First-principles data

polar o-ZrO2 with 3.12% of the cations replaced by Mg and 1.56% of the O sites left vacant as compensation, (111) film biaxially strained by -3%, one Zr31MgO63 SQS, P reversal in 32 f.u., lowest path found, path unconstrained by HSE06 on r2SCAN+rVV10 geometries (remark: not checked against measurements; the path passes a structure below both polar states) => polarization switching barrier 23.9 meV per formula unit